Calculations on the Al–N complex (Al_Y–N_O) in C-type Y₂O₃ (C1 geometry, q = 0) with DFT (r2SCAN) yield a mean distance from Al to 3 O neighbours (for the defect's Al) of 1.856 Å, a bond length N-Al (at the defect) of 1.944 Å and a net spin moment of 1 μB.